Computed values

the trigonal discandium carbide (0001)/triclinic calcium pyrovanadate (001) interface was studied in r2SCAN+rVV10 with HSE06 band edges (remark: this method failed a lab check: a barrier's change between two metals on one substrate), where its Φ_Bn equals 0.627 eV and its Φ_Bp equals 3.88 eV.

Within r2SCAN with HSE06 band edges, an iridium contact to AlGaAs2(001) (remark: this method failed a lab check: a barrier's change between two contacts on one III–V crystal; this method failed a lab check: a barrier's change between two nitrides or other such compounds on Si or Ge) is found to have a Φ_Bn of 0.977 eV and a Φ_Bp of 0.762 eV.

Within r2SCAN with hybrid band edges, the gallium nitride–a-Si0.8Lu0.2O1.9 interface (remark: a learned potential made the glass; this method failed a lab check: barrier for electrons) is found to have a conduction band discontinuity (Si0.8Lu0.2O1.9 relative to GaN) of 3.36 eV.

Within r2SCAN+rVV10 with HSE06 band edges, the cubic copper(110)/tetragonal InGaP2(100) [zincblende (110)] interface, lattice match 2 (remark: this method failed a lab check: a barrier's change between two metals on one substrate) is found to have a Φ_Bn of 1.01 eV and a Φ_Bp of 0.769 eV.

the cubic copper(100)/cubic calcium sulfide (100) interface was studied in r2SCAN+rVV10 with HSE06 band edges (remark: this method failed a lab check: a barrier's change between two metals on one substrate), where its Φ_Bn equals 0.697 eV and its Φ_Bp equals 2.70 eV.

iridium(001)/corundum-type alumina(01−12) was studied in r2SCAN+rVV10 with HSE06 band edges, where its Φ_Bn equals 4.53 eV.

P63/mmc Zr(0001) on Fd-3m MgAl2O4(111) was studied in r2SCAN+rVV10 with HSE06 band edges (remark: this method failed a lab check: a barrier's change between two metals on one substrate), where its Φ_Bn equals 2.33 eV and its Φ_Bp equals 4.94 eV.

a platinum contact to indium arsenide (100) was studied in r2SCAN with HSE06 band edges (remark: this method failed a lab check: a barrier's change between two contacts on one III–V crystal; this method failed a lab check: a barrier's change between two nitrides or other such compounds on Si or Ge), where its Φ_Bn equals -0.406 eV and its Φ_Bp equals 0.655 eV.